Calculated properties

compound & case & method & remark & result \\
\hline
(101)-oriented alpha-cristobalite SiO$_2$ with 4.9 Q3 Si-OH surface sites per nm² & band of the bend of OH bonded to Hf and Si (one mode per cell) at the reacting site after the step Hf-O-H* + SiCl4 → Hf-O-SiCl3* + HCl (earlier: HfCl4 binds at O-H and loses Cl as HCl, then H2O replaces the grafted group's Cl with OH, releasing HCl (three times)), 1.6 nm² per periodic cell & DFT (PBEsol) & not checked against measurements; a dipole slope is far from the other methods'; the product may have lower forms; rough, from few k-points & IR intensity per cell summed over both in-plane directions 360 km/mol \\
clean Si(001)-(2×1) surface & band of the antisymmetric Si-H stretch of SiH2 bonded to two Ge (one mode per cell) at the reacting site after the step SiH2(g) → SiH2* (at neighbouring atoms of two dimers in one row (bare Ge and bare Ge)), 2.4 nm² per periodic cell & r²SCAN+rVV10 & not checked against measurements; this method's intensities are noisy on Si and Ge, and weak ones by twofold or more; the product may have lower forms & absolute IR intensity A per cell (E-field perpendicular to the surface) 31 km/mol \\
uncovered (0001) face of ruthenium & band of the symmetric C-H stretch of CH3 bonded to C (one mode per cell) at the reacting site after the step EtSH → SEt* + H* (EtSH dissociates at a bond to H), 1.0 nm² per periodic cell & rev-vdW-DF2 & not checked against measurements; the product may have lower forms & absolute IR intensity A per cell (E-field perpendicular to the surface) 3.5 km/mol \\
hydroxylated monoclinic HfO2(-111), with 2.3 terminal OH and 2.3 bridging OH per nm² & band of the O-H stretch of weakly hydrogen-bonded OH bonded to two Hf (one mode per cell) at the reacting site after the step OH* + aniline → NHPh* + H2O, 1.3 nm² cell & r²SCAN+rVV10 & not checked against measurements; the product may have lower forms & absolute IR intensity A per cell (E-field perpendicular to the surface) 28 km/mol \\